Simulation summary

compound	space group	system	functional	mean atomic volume [Å3/atom]
AgCuNiSn	Pm, no. 6	superlattice with 4/4 periodicity	DFT-PBEsol	14.8